Calculated properties

| compound | symmetry | functional | E_form [eV per atom] |
|---|---|---|---|
| tetragonal SrCaNi2B2N2 | P4/nmm | r²SCAN+rVV10 | -0.93 |
| orthorhombic HfAs2 | Pnma | r²SCAN | -0.85 |
| rhombohedral Ca2CoSi | R3m | r²SCAN | -0.27 |
| trigonal BaCaTh2O6 | P-3m1 | r²SCAN | -3.48 |